## freestanding (101)-oriented ZrO₂ thin film 4 cation layers thick, cut from the ferroelectric orthorhombic Pca2_1 phase, polar axis [001], adsorbed species: OH⁻ (positive face) and H⁺ (negative face), 1 each per 37 Å²
one-shot HSE06 on r2SCAN+rVV10 orbitals and geometries results
remark: not checked against measurements; sensitive to the arrangement of H
change in ionisation energy from the bare film (from the bulk band edge, mean of both faces): 0.12 eV